DFT results

Calculations on Ba at infinite dilution in L12 ScIn₃ with r²SCAN yield an enthalpy of solution of Ba substituting for Sc of -0.71 eV, an enthalpy of solution of Ba substituting for Sc at the solubility limit of 1.56 eV, a volume change per Ba atom substituting for Sc of 29.0 Å^3 and a Ba_Sc–vacancy binding energy of -0.05 eV.